At the transition-state theory on rev-vdW-DF2//r2SCAN+rVV10 level, the reaction SiH2Cl2(g) → SiH2Cl* + Cl* (dissociative adsorption; the two halves go to the two atoms of one dimer) at whichever two nearby dimer atoms give the lowest path (bare Si and bare Si) on clean Ge(001)-2×1, with its top layer of Si (2.56 nm² cell) (remark: r2SCAN+rVV10 missed its lab check on barriers) shows a log10 of the gas-surface reaction rate in s⁻¹ per free site at a reactant gas pressure of 1 Torr and 300 °C of 2.8, a log10 of the gas-surface reaction rate in s⁻¹ per free site at a reactant gas pressure of 1 Torr and 400 °C of 2.5, a log10 of the gas-surface reaction rate in s⁻¹ per free site at a reactant gas pressure of 1 Torr and 500 °C of 2.4, a log10 k (s⁻¹) for barrier crossing from the adsorbed state, 300 °C of 11.4, a log10 k (s⁻¹) for barrier crossing from the adsorbed state, 400 °C of 11.5 and a log10 k (s⁻¹) for barrier crossing from the adsorbed state, 500 °C of 11.5.
At the transition-state theory on HSE06-D3(BJ)//r2SCAN+rVV10 level, the etch step (*O)3Si(CH3) + O(g) → (*O)3Si(CH2•) + OH(g) (O• taking H) on SiO<sub>2</sub>(101) (α-cristobalite) with a surface hydroxyl density of 4.9 nm⁻² in the form of single silanols (surface area of 1.63 nm² per cell) (remark: this method missed its lab check on barriers; semilocal DFT tends to lower or remove radicals' barriers) shows a log10 of the rate of passing over the activation barrier in s⁻¹ per available site, gas reactant at 1 Torr, 25 °C of 4.8, a log10 of the rate of passing over the activation barrier in s⁻¹ per available site, gas reactant at 1 Torr, 250 °C of 4.5, a log10 of the rate of passing over the activation barrier in s⁻¹ per available site, gas reactant at 1 Torr, 600 °C of 4.4, a log10 k (k in s⁻¹) at 25 °C, starting from the adsorbed state of 10.5 and a log10 k (k in s⁻¹) at 250 °C, starting from the adsorbed state of 11.3.
At the transition-state theory on ωB97M-V//r2SCAN+rVV10 with a CCSD(T) cluster correction level, the reaction SiH2Cl2(g) + H* → SiHCl2* + H2(g) (exchange with a surface group; the two bonds swap partners) at a surface Ge atom on H-covered Ge(111) (1.25 nm² cell) (remark: not checked against measurements) shows a log10 of the gas-surface reaction rate in s⁻¹ per free site at a reactant gas pressure of 1 Torr and 300 °C of -18.6, a log10 of the gas-surface reaction rate in s⁻¹ per free site at a reactant gas pressure of 1 Torr and 400 °C of -15.5, a log10 of the gas-surface reaction rate in s⁻¹ per free site at a reactant gas pressure of 1 Torr and 500 °C of -13.2, a log10 k (s⁻¹) for barrier crossing from the adsorbed state, 300 °C of -9.8, a log10 k (s⁻¹) for barrier crossing from the adsorbed state, 400 °C of -6.5 and a log10 k (s⁻¹) for barrier crossing from the adsorbed state, 500 °C of -4.0.
According to transition-state theory on RPBE//r2SCAN+rVV10, the etch step H2O2(g) → H2O (near the surface, with no covalent bond to it) + O (on the site's own Si and its neighbour Si), with the surface's Si-Si parted (the first reaction of H2O2 near the Si-Si back bond of (*Si)(*SiH)2Si(OH)) on (110) surface of silicon with every outermost atom terminated by a single hydrogen atom (simulation cell of 1.25 nm²) (remark: r2SCAN+rVV10 missed its lab check on barriers; another bond may react more easily) has a log₁₀[r(1 Torr, 25 °C)/s⁻¹] for reaction from the gas phase (r per free site) of -11.0, a log₁₀[r(1 Torr, 250 °C)/s⁻¹] for reaction from the gas phase (r per free site) of -5.5 and a log₁₀[r(1 Torr, 600 °C)/s⁻¹] for reaction from the gas phase (r per free site) of -2.4.
According to transition-state theory on r2SCAN+rVV10, the reaction NH3(g) + H* → NH2* + H2(g) (exchange with a surface group; the two bonds swap partners) at a surface C atom on H-terminated 4H-SiC(000-1) (A = 0.98 nm² per surface cell) (remark: not checked against measurements) has a log10 of the gas-surface reaction rate in s⁻¹ per free site at a reactant gas pressure of 1 Torr and 1100 °C of -8.3, a log10 of the gas-surface reaction rate in s⁻¹ per free site at a reactant gas pressure of 1 Torr and 1350 °C of -5.7 and a log10 of the gas-surface reaction rate in s⁻¹ per free site at a reactant gas pressure of 1 Torr and 1600 °C of -3.8.
According to transition-state theory on rev-vdW-DF2//r2SCAN+rVV10, the ligand transfer F* + Al(CH3)3 → CH3* + AlF(CH3)2, which hands CH3 to a top Al atom (originally bonded to 5 F) on a-AlF<sub>3</sub> (surface area of 1.39 nm² per cell) (remark: r2SCAN+rVV10 missed its lab check on barriers; a higher saddle may lie on the way; one site of one small amorphous model; the products lie above the transition state) has a log10 of the rate of passing over the activation barrier in s⁻¹ per available site, gas reactant at 1 Torr, 250 °C of 3.9, a log10 of the rate of passing over the activation barrier in s⁻¹ per available site, gas reactant at 1 Torr, 350 °C of 3.3, a log10 k (k in s⁻¹) at 150 °C, starting from the adsorbed state of 11.8, a log10 k (k in s⁻¹) at 250 °C, starting from the adsorbed state of 12.0 and a log10 k (k in s⁻¹) at 350 °C, starting from the adsorbed state of 12.1.
At the transition-state theory on ωB97M-V//r2SCAN+rVV10 level, the etch step CH2F2(g) → CH2F (on 1 Hf and 1 O) + F (on 1 Hf) (CH2F2 breaking its C-F bond) on bare amorphous HfO2 (1.19 nm² cell) (remark: not checked against measurements; one patch of a glass that a learned potential made) shows a log10 of the rate of passing over the activation barrier in s⁻¹ per available site, gas reactant at 1 Torr, 250 °C of 2.7, a log10 of the rate of passing over the activation barrier in s⁻¹ per available site, gas reactant at 1 Torr, 600 °C of 2.3, a log10 k (k in s⁻¹) at 25 °C, starting from the adsorbed state of -0.8, a log10 k (k in s⁻¹) at 250 °C, starting from the adsorbed state of 4.8 and a log10 k (k in s⁻¹) at 600 °C, starting from the adsorbed state of 7.8.
At the transition-state theory on r2SCAN+rVV10 level, the etch step (*N)SiF3 + H2O(g) → *NH + SiF3(OH)(g) (H2O breaking the last Si-N back bond; once the site has reacted with 2 HF) on amorphous Si3N4 with 4.3 F and 4.3 NH per nm² (at the Si that starts bonded to F at 1.57, F at 1.57, F at 1.58 and N at 1.68 Å, whose 1.68 Å bond breaks, 1.16 nm² cell) (remark: this method missed its lab check on barriers; a higher saddle may lie on the way; its edge-sharing tetrahedra may be unusually reactive; one patch of a glass that a learned potential made; one site of one small amorphous model; the reference surface relaxed to a lower form; the surface is metastable, as it has a lower form) shows a log₁₀[r(1 Torr, 250 °C)/s⁻¹] for reaction from the gas phase (r per free site) of -4.1, a log₁₀[r(1 Torr, 600 °C)/s⁻¹] for reaction from the gas phase (r per free site) of -1.7, a log₁₀ of the surface reaction rate constant k (s⁻¹) from the adsorbed state at 25 °C of -8.7, a log₁₀ of the surface reaction rate constant k (s⁻¹) from the adsorbed state at 250 °C of 0.2 and a log₁₀ of the surface reaction rate constant k (s⁻¹) from the adsorbed state at 600 °C of 4.9.
At the transition-state theory on HSE06-D3(BJ)//r2SCAN+rVV10 level, the ligand transfer F* + SiCl2(CH3)2 → Cl* + SiFCl(CH3)2, which hands Cl to a top In atom (originally bonded to 3 O and 3 F) on fluorinated bixbyite In2O3(111), with 3.4 F per nm² (1.78 nm² cell) (remark: r2SCAN+rVV10 missed its lab check on barriers) shows a log10 of the rate of passing over the activation barrier in s⁻¹ per available site, gas reactant at 1 Torr, 150 °C of -3.7, a log10 of the rate of passing over the activation barrier in s⁻¹ per available site, gas reactant at 1 Torr, 250 °C of -3.0, a log10 of the rate of passing over the activation barrier in s⁻¹ per available site, gas reactant at 1 Torr, 350 °C of -2.5, a log10 k (k in s⁻¹) at 150 °C, starting from the adsorbed state of 1.9, a log10 k (k in s⁻¹) at 250 °C, starting from the adsorbed state of 3.7 and a log10 k (k in s⁻¹) at 350 °C, starting from the adsorbed state of 4.9.
At the transition-state theory on HSE06-D3(BJ)//r2SCAN+rVV10 level, the reaction SiH2Cl2(g) → SiHCl2* + H* (dissociative adsorption) at the two atoms of one dimer (bare Ge and bare Ge) on clean Si<sub>0.75</sub>Ge<sub>0.25</sub>(001)-(2×1) strained to Si (−1.0%) (A = 2.36 nm² per surface cell) (remark: r2SCAN+rVV10 missed its lab check on barriers; one random arrangement of the alloy) shows a log10 of the gas-surface reaction rate in s⁻¹ per free site at a reactant gas pressure of 1 Torr and 400 °C of 0.7, a log10 of the gas-surface reaction rate in s⁻¹ per free site at a reactant gas pressure of 1 Torr and 600 °C of 1.0, a log10 of the gas-surface reaction rate in s⁻¹ per free site at a reactant gas pressure of 1 Torr and 800 °C of 1.2, a log10 of the gas-surface reaction rate in s⁻¹ per free site at a reactant gas pressure of 1 Torr and 1000 °C of 1.3, a log10 k (s⁻¹) for barrier crossing from the adsorbed state, 400 °C of 7.3 and a log10 k (s⁻¹) for barrier crossing from the adsorbed state, 600 °C of 8.3.
At the transition-state theory on RPBE//r2SCAN+rVV10 level, the reaction SiH4(g) + H* → SiH3* + H2(g) (exchange with a surface group; the molecule's Si atom gives one of its own H atoms to the leaving group, and takes the surface's) at a surface Si atom on H-terminated Si(001)-(2×1) with one subsurface P atom directly below the reaction site (A = 2.36 nm² per surface cell) (remark: not checked against measurements) shows a log10 of the gas-surface reaction rate in s⁻¹ per free site at a reactant gas pressure of 1 Torr and 400 °C of -11.9, a log10 of the gas-surface reaction rate in s⁻¹ per free site at a reactant gas pressure of 1 Torr and 600 °C of -7.8, a log10 of the gas-surface reaction rate in s⁻¹ per free site at a reactant gas pressure of 1 Torr and 800 °C of -5.1 and a log10 of the gas-surface reaction rate in s⁻¹ per free site at a reactant gas pressure of 1 Torr and 1000 °C of -3.3.
According to transition-state theory on rev-vdW-DF2//r2SCAN+rVV10, the ligand transfer O* + SO2Cl2 → O-SO2Cl* + Cl*, which hands Cl to a top Mo atom (originally bonded to 6 O) on bare α-MoO3(010) (1.29 nm² cell) (remark: not checked against measurements; a lower path may exist; the slab may be too thin) has a log10 of the rate of passing over the activation barrier in s⁻¹ per available site, gas reactant at 1 Torr, 150 °C of -24.1, a log10 of the rate of passing over the activation barrier in s⁻¹ per available site, gas reactant at 1 Torr, 250 °C of -19.4, a log10 of the rate of passing over the activation barrier in s⁻¹ per available site, gas reactant at 1 Torr, 350 °C of -16.1, a log10 k (k in s⁻¹) at 150 °C, starting from the adsorbed state of -15.0, a log10 k (k in s⁻¹) at 250 °C, starting from the adsorbed state of -9.9 and a log10 k (k in s⁻¹) at 350 °C, starting from the adsorbed state of -6.3.
At the transition-state theory on RPBE//r2SCAN+rVV10 level, the etch step *NH + HCl(g) → Cl (on 1 Ga) + *NH-H (HCl splitting its H-Cl bond) on GaN(10-10) surface with one NH<sub>2</sub> on every surface Ga atom and one H on every surface N atom (simulation cell of 0.99 nm²) (remark: not checked against measurements; a barrierless path may exist; a higher saddle may lie on the way; the saddle covers only a later part of the step) shows a log₁₀[r(1 Torr, 25 °C)/s⁻¹] for reaction from the gas phase (r per free site) of -29.9, a log₁₀[r(1 Torr, 250 °C)/s⁻¹] for reaction from the gas phase (r per free site) of -16.1 and a log₁₀[r(1 Torr, 600 °C)/s⁻¹] for reaction from the gas phase (r per free site) of -8.7.
According to transition-state theory on rev-vdW-DF2//r2SCAN+rVV10, the reaction InCH3(g) + H* → InH(CH3)* (insertion in a surface bond) at a surface P atom on H-covered GaP(001)-2×2 (one H on each dimer, 1.18 nm² cell) (remark: not checked against measurements) has a log10 of the gas-surface reaction rate in s⁻¹ per free site at a reactant gas pressure of 1 Torr and 400 °C of 2.5, a log10 of the gas-surface reaction rate in s⁻¹ per free site at a reactant gas pressure of 1 Torr and 550 °C of 2.6, a log10 of the gas-surface reaction rate in s⁻¹ per free site at a reactant gas pressure of 1 Torr and 700 °C of 2.7, a log10 k (s⁻¹) for barrier crossing from the adsorbed state, 400 °C of 9.5, a log10 k (s⁻¹) for barrier crossing from the adsorbed state, 550 °C of 10.2 and a log10 k (s⁻¹) for barrier crossing from the adsorbed state, 700 °C of 10.6.
At the transition-state theory on HSE06-D3(BJ)//r2SCAN+rVV10 level, the reaction Al(CH3)3(g) → Al(CH3)2* + CH3* (dissociative adsorption) at two atoms of one trimer (bare As and bare As) on clean GaAs(111)B-2×2 (1.66 nm² cell) (remark: r2SCAN+rVV10 missed its lab check on barriers) shows a log10 of the gas-surface reaction rate in s⁻¹ per free site at a reactant gas pressure of 1 Torr and 400 °C of -5.1, a log10 of the gas-surface reaction rate in s⁻¹ per free site at a reactant gas pressure of 1 Torr and 550 °C of -4.0, a log10 of the gas-surface reaction rate in s⁻¹ per free site at a reactant gas pressure of 1 Torr and 700 °C of -3.2, a log10 k (s⁻¹) for barrier crossing from the adsorbed state, 400 °C of 1.3, a log10 k (s⁻¹) for barrier crossing from the adsorbed state, 550 °C of 3.3 and a log10 k (s⁻¹) for barrier crossing from the adsorbed state, 700 °C of 4.6.
According to transition-state theory on rev-vdW-DF2//r2SCAN+rVV10, the etch step CHF3(g) → CHF2 (on 1 Pd) + F (on 3 Pd) (CHF3 breaking its C-F bond) on pristine Pd(111) surface (surface area of 1.05 nm² per cell) (remark: not checked against measurements; its electronic state is in doubt) has a log10 of the rate of passing over the activation barrier in s⁻¹ per available site, gas reactant at 1 Torr, 25 °C of -26.0, a log10 of the rate of passing over the activation barrier in s⁻¹ per available site, gas reactant at 1 Torr, 250 °C of -13.6, a log10 of the rate of passing over the activation barrier in s⁻¹ per available site, gas reactant at 1 Torr, 600 °C of -6.7, a log10 k (k in s⁻¹) at 25 °C, starting from the adsorbed state of -18.3 and a log10 k (k in s⁻¹) at 250 °C, starting from the adsorbed state of -5.1.